First-principles data

We ran r²SCAN on O₄ScTa [I4₁md, tetragonal] and found that its bulk modulus is 213 GPa. We ran r²SCAN on AlBaCaO₆Ta [F4̄3m, cubic] and found that its shear modulus is 106 GPa and its Young's modulus is 266 GPa.